Q: What does PBEsol give for rhombohedral Fe4CoAl2 (R-3m, No. 166) (at a pressure of 4 GPa)?
A: The dilatation ΔV/V is -2.125 %.

Q: What does r²SCAN+D3(BJ) give for rhombohedral As8Te3 (R-3m, No. 166) (at a pressure of 2 GPa)?
A: The dilatation ΔV/V is -4.540 %.

Q: What does r2SCAN give for rhombohedral In4Al3P4As3 (R3m, No. 160) (at a pressure of 1.5 GPa)?
A: The dilatation ΔV/V is -1.998 %.

Task: estimate the r2SCAN result for trigonal Ti3SbO2 (P-3m1, No. 164) (at a pressure of 3 GPa).
Answer: dilatation ΔV/V -1.713 %

Task: estimate the HSE06 result for tetragonal barium chromate(VI) (BaCrO4) (I41/a, No. 88) (at a pressure of 2.5 GPa).
Answer: dilatation ΔV/V -3.580 %

Q: What does r2SCAN give for rhombohedral ordered Hf0.75Zr0.25O2 (R-3m, No. 166) (at a pressure of 5 GPa)?
A: The dilatation ΔV/V is -1.751 %.

Q: What does r2SCAN give for hexagonal Ni3In (at a pressure of 16 GPa)?
A: The dilatation ΔV/V is -7.508 %.

Q: What does r²SCAN+D3(BJ) give for C12H14Ru (P212121) (at 1.5 GPa) (remark: doubtful: two programs disagree under rVV10)?
A: The dilatation ΔV/V is -8.349 %.

Task: estimate the r2SCAN result for Ba3Nb2TiO9 (P-3m1) (at 10 GPa).
Answer: dilatation ΔV/V -4.859 %

Q: What does r2SCAN give for tetragonal Cu3AsS4 (I-42m, No. 121) (at a pressure of 4.5 GPa)?
A: The dilatation ΔV/V is -4.745 %.

Q: What does r²SCAN+D3(BJ) give for rhombohedral titanium(IV) selenide (TiSe2) (R-3m, No. 166) (at a pressure of 4 GPa)?
A: The dilatation ΔV/V is -9.086 %.

Task: estimate the r2SCAN result for rhombohedral PtAgF6 (R-3, No. 148) (at a pressure of 8 GPa).
Answer: dilatation ΔV/V -12.19 %

Q: What does PBEsol give for FeRhPdMn (I-4m2) (at 6 GPa)?
A: The dilatation ΔV/V is -3.055 %.

Q: What does r2SCAN give for tetragonal WPd2NiGe2 (P-4m2, No. 115) (at a pressure of 6 GPa)?
A: The dilatation ΔV/V is -3.085 %.

Task: estimate the r2SCAN result for tetragonal PtFe6Ni7 (P4/mmm, No. 123) (at a pressure of 4.5 GPa).
Answer: dilatation ΔV/V -2.088 %

Q: What does r2SCAN give for rhombohedral Co6Al (R-3, No. 148) (at a pressure of 6 GPa)?
A: The dilatation ΔV/V is -3.047 %.

Q: What does HSE06 give for scheelite-type yttrium vanadate (at a pressure of 3 GPa)?
A: The dilatation ΔV/V is -1.865 %.

Q: What does HSE06+D3 give for trigonal Ga5Al3TeSe7 (P3m1, No. 156) (at a pressure of 6 GPa)?
A: The dilatation ΔV/V is -14.06 %.

Q: What does r2SCAN give for rhombohedral Hf2Mn3Ga (R-3m, No. 166) (at a pressure of 5 GPa)?
A: The dilatation ΔV/V is -2.393 %.

Q: What does HSE06 give for tetragonal silver aluminum ditelluride (AgAlTe2) (I-42d, No. 122) (at a pressure of 3 GPa)?
A: The dilatation ΔV/V is -5.581 %.

Task: estimate the HSE06 result for hexagonal MgCdZnSe3 (P63mc, No. 186) (at a pressure of 3 GPa).
Answer: dilatation ΔV/V -4.984 %

Task: estimate the HSE06 result for rhombohedral Rb2ZrI3Br3 (R-3m, No. 166) (at a pressure of 2 GPa).
Answer: dilatation ΔV/V -13.55 %

Q: What does r2SCAN give for hexagonal Y3InN2 (P63/mmc, No. 194) (at a pressure of 8 GPa)?
A: The dilatation ΔV/V is -6.261 %.

Q: What does PBEsol give for tetragonal MnFeCoNi (I-4m2, No. 119) (at a pressure of 6 GPa)?
A: The dilatation ΔV/V is -2.347 %.